| Compound | System | Functional | Remark | Energy change on moving the solute from a substitutional site in bulk Cu to the most stable segregation site [eV] |
|---|---|---|---|---|
| Si at the Cu Σ3 (112)[1-10] symmetric tilt GB (fcc) | one solute atom per 0.63 nm² | RPBE | the same calculation in r2SCAN missed its lab check | -0.16 |